An In atom (neighbours O at 2.05, 2.12, 2.18, 2.19 and 2.22 Å; nearest metal Zn at 3.06 Å; 4.6 Å from the defect) at an O vacancy with one H 2.5 Å away (charge 0; as H on metal; the missing O was bonded to 3 In; the metals nearest to the vacant site are In at 2.1 Å, In at 2.1 Å, In at 2.2 Å, Zn at 2.9 Å and Ga at 3.5 Å) in amorphous InGaZnO4 (cooled at 3 K/ps) was studied in HSE06 on r2SCAN geometries (remark: a learned potential made the glass; it may ionize in a larger cell; this form is never the stable one in HSE06), where its s-orbital spin population in the atom's PAW sphere equals 0.006 electrons, its p-electron spin moment of the atom within its PAW sphere equals 0.004 electrons and its net spin of d character in the atom's projector augmented-wave sphere equals 0.001 electrons.